First-principles data

- ferroelectric orthorhombic ZrO$_2$, H$_{i}^{0}$ defect, 24-atom cell: DFT (r2SCAN) calculated widest gap near the Fermi level 4.377 eV, calculated gap between filled and empty levels 0.000 eV; vs measured: undoped ZrO2 (phase not stated): band gap 5.8 eV